Calculated properties

When Si(111) slab with H surface coverage of 15.6 atoms per square nanometre, built from the bare (2×2) surface with adatoms and rest atoms (surface area of 1.53 nm² per cell) is calculated with r2SCAN+rVV10 (remark: a rebuilt layer, which a real surface needn't reach), the mean Bader charge before the modification (surface Si bonded to 1 H of the added atoms) is 0.03 e, the mean Bader charge after the modification (surface Si bonded to 1 H of the added atoms) is 0.67 e, the mean length of the intact back bonds to Si before the modification (surface Si bonded to 1 H of the added atoms) is 2.384 Å and the mean length of the intact back bonds to Si after the modification (surface Si bonded to 1 H of the added atoms) is 2.343 Å.